Calculated properties

1. amorphous phase of In-Ga-Zn-O with 1:2:1 cation stoichiometry, Ga atom (bonded to 4 O; 3.50 Å from the defect) at interstitial H (charge -1; as H on metal; nearest metals Ga at 1.6 Å, Ga at 2.7 Å, Zn at 2.7 Å, Zn at 3.0 Å and Zn at 3.3 Å): r²SCAN (remark: not checked against measurements; a learned potential made the glass; usually not the lowest form at this charge; without the cell's charged background, about 0.2 eV higher per unit of positive charge; with the core hole its sign may differ) initial-state Ga 1s binding energy relative to the average for gallium in the defect-free film 0.22 eV, Ga 1s binding energy shift in the initial-state approximation, relative to the same atom without the defect -0.34 eV
2. the reaction NH3* → NH2* + H* on Mo(321) precovered with 1.2 C6H6 per nm², 1.67 nm² cell: rev-vdW-DF2 (remark: this method missed its lab check on clean surfaces' barriers; any barrier to entering the layer is left out) transition-state level on the energy profile, with the gas-phase reactant as zero -0.48 eV
3. S at the Σ5 symmetric tilt grain boundary with [001] tilt axis and (310) GB plane in bcc W, one impurity atom per 0.79 nm²: GGA-PBEsol (remark: only its sign in r2SCAN was checked against measurements) free-surface minus interface segregation energy per solute atom (Rice-Wang, negative = embrittling), with the most stable site on either fracture surface -2.67 eV
4. low-density amorphous InGaZnO4 (4.75 g/cm³), H atom (neighbours Ga at 1.62 Å (which has 3 O), Zn at 1.90 Å (3 O); nearest O at 2.66 and 2.79 Å) at an O vacancy holding two H (charge 0; as two H on metals; the missing O was bonded to 1 In and 3 Zn; nearest metals Zn at 1.8 Å, In at 1.9 Å, Zn at 2.0 Å, Zn at 3.2 Å and Zn at 3.2 Å): LAK on r²SCAN geometries (remark: such values missed their lab check, which had only other elements; a learned potential made the glass; includes a lasting rearrangement of the glass) C_Q(²H) 0.081 MHz, electric-field-gradient (EFG) asymmetry η 0.06
5. (001)-oriented ferroelectric PbZr0.5Ti0.5O3 film (P4mm) sandwiched between short-circuited iridium-terminated IrAl(001) electrodes, 16 cation planes thick, ending in (Zr,Ti)O2 below and PbO above, ordered alloy, CsCl-type IrAl strained to fit the film, abrupt single-domain model, polarized away from the top interface, planes counted from the interface that the polarization points away from: r²SCAN+rVV10 (remark: not checked against measurements; the electrode is strained by up to 5.7%) polar cation–anion offset (out of plane, cation plane no. 13) 0.40 Å, polar cation–anion offset (out of plane, cation plane no. 14) 0.30 Å, polar cation–anion offset (out of plane, cation plane no. 15) 0.37 Å, polar cation–anion offset (out of plane, cation plane no. 16) 0.31 Å
6. amorphous In-Ga-Zn oxide (In:Ga:Zn = 1:4:1), Ga atom (bonded to 4 O; 3.92 Å from the defect) at an O vacancy holding one H (charge +1; as H on metal; the missing O was bonded to 2 Ga and 1 Zn; nearest metals Ga at 1.9 Å, Ga at 1.9 Å, Zn at 2.3 Å, Zn at 3.6 Å and Zn at 3.7 Å): HSE06 on r²SCAN geometries (remark: such values missed their lab check; a learned potential made the glass; the sign means little, as η is near 1) ⁷¹Ga NMR quadrupolar coupling parameter C_Q -25.9 MHz
7. Pd_6 cluster adsorbed on Ti(0001), lowest-energy structure found, unreacted with the surface: RPBE (remark: the same calculation in r2SCAN+rVV10 missed its lab check; a larger cell may hold a lower, longer shape; the slab's magnetism may be an artefact) ΔE for detaching one adatom to infinite separation on the surface 0.10 eV, reaction energy for dissociation into adsorbed fragments of 4 and 2 atoms 0.14 eV
8. wurtzite aluminum nitride [P63mc], complex of a Sc-on-Al substitution and a Ti-on-Al substitution, charge 0, spin 1/2, about Cs symmetry, nucleus: Al with 4 N at 1.85 to 1.90 Å, 3.19 Å from the atom with the most spin, mean of 2 alike: HSE (remark: the isotropic part lacks core polarization) isotropic ²⁷Al HFCC 3.17 MHz, ²⁷Al anisotropic hyperfine constant b (A∥ = a + 2b) 0.67 MHz
9. Nb2O5 glass, reaction Nb-O + HCl → Nb-Cl + H-O of one molecule with one Nb-O bond, attack on the Nb of an NbO5 unit at one 2.09 Å bond chosen for a low saddle point, leaving O shared by 2 Nb with a bridging angle of 127°: r²SCAN on r²SCAN+rVV10 geometries (remark: the same calculation in r2SCAN+rVV10 missed its lab check on reaction energies; a learned potential made the glass; other bonds change too; the search is unsure in glasses with a metal; the molecule falls apart with no barrier; the attacked bond doesn't fully break) overall reaction energy from the free gas molecule and guest-free glass to the product (negative if downhill) -0.85 eV
10. the reaction NH2* + O* → NH* + OH* on Sc/Si-terminated ScSi(010) (axes c < a < b): RPBE//rev-vdW-DF2 (remark: not checked against measurements) energy of reaction with all species adsorbed separately 0.82 eV
11. bare Ni(111), ordered monolayer of the sulfonic acid C4H10O3S (R-SO3H → RSO3* + ½ H2, R = butyl), 4.81 molecules per nm², 1 per cell: rev-vdW-DF2 (remark: not checked against measurements; uncertain by about 0.2 μB) change in slab spin moment due to the molecular overlayer (ferromagnetic state) 0.2 μB per molecule
12. H interstitial defect near the HfO2–GaN(0001) interface, 2.4 Å into GaN from interface 2, N face (000-1) of GaN against HfO2, bonded to 1 N at charge +1 and to 3 Ga at charge -1: HSE (remark: one site in one model; its depth differs with its charge) M_tot (spin) for charge state +1 0.00 Bohr magnetons, shortest bond length of the H atom, to N, charge state +1 1.021 Å, partial charge of the hydrogen atom from intrinsic atomic orbitals, charge state +1 0.30 e
13. zinc-blende ZnS [F-43m], Au migration by the interstitial mechanism, path: the lowest for long-range travel, charge +1: r²SCAN (remark: not checked against measurements) migration barrier at a hydrostatic volumetric strain of -1.5% 0.707 eV, migration barrier at a hydrostatic volumetric strain of +1.5% 0.778 eV, migration energy at -2% biaxial strain in the (001) plane for the most favorable orientation 0.795 eV, migration energy at +2% biaxial strain in the (001) plane for the most favorable orientation 0.813 eV, migration energy at -1% strain under uniaxial stress along [110], most favorable orientation 0.733 eV, migration energy at +1% strain under uniaxial stress along [110], most favorable orientation 0.720 eV
14. aluminum vacancy near the Al2O3/Al0.25Ga0.75N(0001) interface, 0.8 Å into the Al0.25Ga0.75N from interface 1 (Ga-face (0001) Al0.25Ga0.75N against Al2O3), site bonded to 3 N + 1 O: TASK (remark: one site in one model; shallow levels aren't counted; the defect moves or rebonds away from this site; includes a wider rearrangement of the stack) equilibrium trap charge state with the Fermi level at Ev of Al0.25Ga0.75N 3 e, stable charge state at the CBM of Al0.25Ga0.75N -3 e
15. initially bare Cu(111), then modified (added H: 9.1 per nm²), recoil ejection of Cu from the surface, kick along the outward normal to the Cu atom, which has 9 Cu-Cu and 2 Cu-H bonds to the surface and lies 0.93 Å below the highest atom, 0.66 nm² cell at 0 K, one trajectory after a recoil of 5.27 eV: r²SCAN molecular dynamics height of the Cu atom above its initial position at 13.99 fs 0.55 Å, height of the Cu atom above its initial position at 27.19 fs 1.06 Å, height of the Cu atom above its initial position at 40.39 fs 1.53 Å, height of the Cu atom above its initial position at 55.79 fs 2.02 Å, height of the Cu atom above its initial position at 73.39 fs 2.51 Å, height of the Cu atom above its initial position at 97.59 fs 3.01 Å
16. ZB indium phosphide, complex of a Si-on-In substitution and a vacant P site, charge +1, Cs symmetry, local vibrational mode: the 4th highest of 5, in a phonon gap: r²SCAN (remark: its lab check passed, but had no case like this) harmonic wavenumber 191 1/cm, harmonic LVM frequency ω with ³⁰Si instead of ²⁸Si as the defect Si atom 190 1/cm